DFT results

| formula | space group | case | theory | result |
|---|---|---|---|---|
| zinc-blende ZnSe | No. 216 | ($\mathrm{Va_{Zn}}$ + $\mathrm{Va_{Zn}}$) complex, charge -2, atom: Se with 1 Se at 2.44 Å and 2 Zn at 2.49 Å, 1.9 Å from the defect | DFT (r2SCAN) | ground-state Bader charge of Se -0.32 e; defect-induced change in the Bader charge on selenium 0.48 e |
| zinc-blende GaAs | F-43m | Cu on Ga's site next to Se on As's site, charge -1, atom: Se with 1 Cu at 2.46 Å and 3 Ga at 2.50 Å, part of the defect | DFT (r2SCAN) | ground-state Bader charge of Se -0.70 e |